Calculated properties

According to DFT-HSE06, rhombohedral Al₂CTe [No. 160] (+4.5% shear strain between [1-100] and [0001]) has a calculated VBM–CBM gap of 0.25 eV.
According to RPBE, trigonal MnAs₂O₆ [No. 162] has an atomic volume of 11.4 A^3/atom.